First-principles data

## LaPd7As2 (100) (No. 139), 6.2 Å thick layer
HSE06 results
DOS within ~0.2 eV of EF: 0.277 states/eV per atom

## Ru2CuAl3 (010) (No. 65), 12.5 Å thick layer
LDA results
DOS within ~0.2 eV of EF: 0.362 states/eV per atom

## WCu4Al3, (110) surface slab, thickness ≈ 8 Å, Pt substituted for the outermost Al
rev-vdW-DF2 results
DOS within ~0.2 eV of EF: 0.475 states/eV per atom

## Sc2Pd3Al (P-3m1), (10-10) surface, 11.7 Å film
r2SCAN-L results
DOS within ~0.2 eV of EF: 0.654 states/eV per atom

## La8PdSn2 (C2/m), (001) surface, 6.4 Å film
PBEsol results
DOS within ~0.2 eV of EF: 1.269 states/eV per atom

## SrCa3Zn2 (110) (No. 99), 5.3 Å thick layer
PBEsol results
remark: doubtful
DOS within ~0.2 eV of EF: 1.109 states/eV per atom

## Sr3InAlSi2 (100) (No. 44), 8.5 Å thick layer
LDA results
DOS within ~0.2 eV of EF: 0.507 states/eV per atom

## Ir2InO6 (11-20) (No. 162), 7.7 Å thick layer
r2SCAN results
remark: doubtful: the cells may differ in a second way, such as a distortion that only some of them made, so their differences needn't come from the stated change
DOS within ~0.2 eV of EF: 0.271 states/eV per atom
spin polarization near the Fermi level: 28.40 %
largest local spin magnetic moment μ_spin: 0.547 μ_B

## La3N2S (11-20) (No. 164), 9.5 Å thick layer
r2SCAN+SOC results
DOS within ~0.2 eV of EF: 0.372 states/eV per atom

## Fe2C (010) (No. 57), 9.7 Å thick layer
HSE06 results
DOS within ~0.2 eV of EF: 0.183 states/eV per atom
spin polarization near the Fermi level: -24.05 %
largest local spin magnetic moment μ_spin: 3.116 μ_B

## EuIn4 (100) (No. 12), 11.1 Å thick layer
r2SCAN results
DOS within ~0.2 eV of EF: 0.439 states/eV per atom
spin polarization near the Fermi level: 11.76 %
largest local spin magnetic moment μ_spin: 6.948 μ_B

## Ru4Co, (0001) surface slab, roughly 11 Å in thickness, a {111} face of the cubic parent, outermost ruthenium substituted with copper
r2SCAN results
DOS within ~0.2 eV of EF: 0.984 states/eV per atom
spin polarization near the Fermi level: 2.89 %
largest local spin magnetic moment μ_spin: 1.988 μ_B

## Fe3Ni (R-3m), (0001) surface, 6.5 Å film
PBEsol results
DOS within ~0.2 eV of EF: 1.085 states/eV per atom
spin polarization near the Fermi level: -51.78 %
largest local spin magnetic moment μ_spin: 2.887 μ_B

## BaCa (P4/nmm), (100) surface, 14.0 Å film
MS0 results
DOS within ~0.2 eV of EF: 1.115 states/eV per atom

## LaScNi2Ga2 (No. 164)
HSE12s results
DOS within ~0.2 eV of EF: 0.774 states/eV per atom

## ZrTiGe (10-10) (No. 189), 12.2 Å thick layer
PBEsol results
DOS within ~0.2 eV of EF: 0.988 states/eV per atom

## BaCu2Al (11-20) (No. 166), 12.8 Å thick layer
HSE06 results
remark: doubtful
DOS within ~0.2 eV of EF: 0.610 states/eV per atom

## Ag2CrO2 (10-10) (No. 164), 10.1 Å thick layer
r2SCAN results
DOS within ~0.2 eV of EF: 0.250 states/eV per atom
spin polarization near the Fermi level: 68.32 %
largest local spin magnetic moment μ_spin: 2.523 μ_B

## Mg5LaY2 (100) (No. 139), 13.2 Å thick layer
PBEsol results
DOS within ~0.2 eV of EF: 1.093 states/eV per atom

## Hf2O, (001) surface slab, thickness ≈ 8 Å, Ti substituted for the outermost Hf
r2SCAN results
DOS within ~0.2 eV of EF: 0.853 states/eV per atom

## CrPd4 (001) (No. 87), 7.7 Å thick layer
PBEsol results
remark: not the ground state
DOS within ~0.2 eV of EF: 1.261 states/eV per atom
spin polarization near the Fermi level: 53.59 %
largest local spin magnetic moment μ_spin: 3.304 μ_B

## Mg2Au3Ag4 (No. 12)
LDA results
DOS within ~0.2 eV of EF: 0.244 states/eV per atom

## Ta2PdAl3 (10-10) (No. 194), 8.9 Å thick layer
r2SCAN results
DOS within ~0.2 eV of EF: 0.637 states/eV per atom

## FeCr2S4 (010) (No. 12), 6.2 Å thick layer
PBEsol results
remark: doubtful
DOS within ~0.2 eV of EF: 0.736 states/eV per atom
spin polarization near the Fermi level: -38.32 %
largest local spin magnetic moment μ_spin: 1.736 μ_B